Computed values

When P42/nmc-phase HfO₂ whose cation sites are 6.25% In and whose O sites are 1.56% vacant, the vacancies compensating the dopant (Hf₃₀In₂O₆₃ SQS supercell, one configuration, matched to the polar phase's (001) plane at 0% biaxial strain, own lowest-energy orientation) is calculated with LDA (remark: the same calculation in r2SCAN+rVV10 missed its lab check; the tetragonal cell is distorted, and is tetragonal only on average), the total energy difference with respect to the Pca2_1 ferroelectric film is 45.7 meV per formula unit.

When thermal ALD of Co on Co(0001) from Co(tmeda)Cl2, then O2, then CH3OH (doses: 10 Pa for 2 s then 100 Pa for 10 s then 100 Pa for 10 s, with 5 s purges, tmeda: tetramethylethylenediamine) is calculated with a mean-field microkinetic model on r²SCAN+rVV10//rev-vdW-DF2 (worse than guessing on published processes) (remark: this model missed its lab check; the model has no sink for the precursor's carbon, so any that stays limits growth; no growth of Co, with solid Co3O4 favoured; that may be false, as this functional puts deposition too far uphill), the net GPC (Co, 100 °C) is 0.00 atoms/nm², the net GPC (Co, 300 °C) is 0.00 atoms/nm² and the net GPC (Co, 400 °C) is 0.00 atoms/nm².

We ran harmonic transition-state theory on r²SCAN+rVV10//rev-vdW-DF2 on dissociation of HBr* into Br* and H* on the Al-terminated ZrAl₃(110) surface of the D0₂₃ phase (remark: the same calculation in rev-vdW-DF2 missed its lab check on barriers) and found that its lg(k_fwd/s⁻¹) at 200 °C is 12.3, its lg(k_fwd/s⁻¹) at 300 °C is 12.3, its lg(k_fwd/s⁻¹) at 400 °C is 12.4, its log10 of the reverse rate constant in s⁻¹ at 300 °C, per site at unit coverages is -4.8 and its log10 γ at 300 °C, γ = reaction probability per gas-surface collision is -0.1.

We ran r²SCAN+rVV10 on r²SCAN geometries on one impact of a neutral 25 eV H atom on clean α-quartz SiO₂(0001) closed with siloxane bridges (incident along the normal, aimed at a point 0.1 Å from the highest Si atom, on a line that passes 1.57 Å from O at the top and 1.51 Å from O 0.1 Å below the top, slab at 0 K, at the moment of the greatest force on the projectile) (remark: not checked against measurements; the pseudopotentials make the closest collision's repulsion too low; one trajectory, not a mean) and found that its potential energy V (zero for the slab at rest with the projectile far away) is 23.66 eV.

When a 2-atom Ta cluster on monolayer MoTe2 (lowest form found, unreacted with the surface) is calculated with rev-vdW-DF2 (remark: the same calculation in r2SCAN+rVV10 missed its lab check; a cluster changed between flat and heaped in this method; the heaped form may be barely stable, or a saddle), the energy per atom relative to the bulk metal is 4.57 eV and the mean adsorption energy per atom relative to free atoms (positive = exothermic) is 3.69 eV.

We ran r²SCAN+rVV10 on a loss peak (mostly the O-H stretch of OH bonded to Hf) in the infrared difference spectrum (after less before, reacting groups only, field normal to the surface, 20 cm-1 line width) of the step O-H* + TiCl4 → O-TiCl3* + HCl on hydroxylated monoclinic HfO₂(-111) slab carrying 2.3 bridging and 2.3 terminal OH groups per square nanometer (1.3 nm² per periodic cell) (remark: not checked against measurements; the product may have lower forms) and found that its infrared (IR) absorption intensity lost per simulation cell, as for one line of the same height is 13 km/mol.

When a vacancy–H defect pair (V_Ga–Hᵢ) in GaP (charge 0, spin 1, about C3v symmetry, nucleus: P with 4 Ga at 2.36 to 2.38 Å, 3.91 Å from the atom with the most spin, mean of 6 alike) is calculated with HSE (remark: the isotropic part lacks core polarization), the eigenvalue of A(³¹P) closest to zero is 4.74 MHz, the intermediate-magnitude principal value of the ³¹P hyperfine tensor is 5.07 MHz and the ³¹P A-tensor principal component of greatest magnitude is 30.5 MHz.

When an ordered monolayer of the sulfonic acid C10H5F17O3S (R-SO3H → RSO3* + H*, R = 1H,1H,2H,2H-perfluorodecyl, H* on a surface anion) on bare wurtzite ZnO(10-10) is calculated with BEEF-vdW on rev-vdW-DF2 geometries (remark: not checked against measurements; a small difference, which magnifies errors), the grafting energy per additional molecule between grafting densities of 1.99 and 2.39 nm⁻² (negative = favourable) is -3.0 eV and the grafting energy per additional molecule between grafting densities of 2.39 and 2.98 nm⁻² (negative = favourable) is -4.4 eV.

When a substitutional Cr atom (Cr_C) in cubic C (Fd-3m, #227) (q = -1, S = 1/2, near-D2d symmetry) is calculated with HSE, the net spin magnetization summed over all C sites is 0.05 electrons and the net spin magnetization summed over all Cr sites is 0.95 electrons.

We ran GGA-PBEsol on the [1-12] step on the (110) surface of cubic Ir (Fm-3m, #225) (vicinal model: unreconstructed (7 5 -1), single-height steps, terrace width = 6.6 Å) (remark: the same calculation in r2SCAN+rVV10 missed its lab check) and found that its step energy per repeat unit along the edge is 264 meV and its E_step per unit length is 56.2 meV/Å.

When the reaction cyclo[CH2CH2CHCHCH]* → CpH* + H* on Al/Cu-terminated θ-CuAl2(101) is calculated with r²SCAN+rVV10//rev-vdW-DF2 (remark: not checked against measurements), the reaction energy E_rxn, non-interacting separate adsorbates is 0.22 eV.

When the aqueous oxidation of the Si-Ge bond of Si(GeH3)(OH)2-GeH3 (a cluster model of SiGe) by H2O2 (6 further explicit waters, etchant at 1 mol/L, multistep oxidation) is calculated with ωB97M-V/SMD//B3LYP-D4 (remark: this method missed its lab check), the Gibbs free energy of the reactant complex relative to the separated reactants at 25 °C is 14.5 kJ mol⁻¹, the Gibbs free energy difference ΔG at 25 °C of transition state 1 (Si-O formation accompanied by H transfer) with respect to the sum of the isolated reactants is 70.6 kJ mol⁻¹, the relative Gibbs energy of the intermediate adduct (25 °C, separated reactants taken as zero) is 62.7 kJ mol⁻¹, the ΔG_TS2 relative to the separated reactants, concerted Ge-O formation, Si-Ge and O-O scission and 2 H transfers, 25 °C is 81.6 kJ mol⁻¹ and the ΔG(separated reactants → product complex) at 25 °C is -456.3 kJ mol⁻¹.